baddeleyite-type hafnium oxide, La incorporated on the Hf sublattice complexed with an interstitial Cu atom, charge +1, spin 1/2, about C1 symmetry, nucleus: La with 7 O at 2.23 to 2.46 Å, part of the defect, 3.07 Å from the atom with the most spin / r²SCAN on HSE06 geometries / net spin on the atom (in its Voronoi cell) -0.002 electrons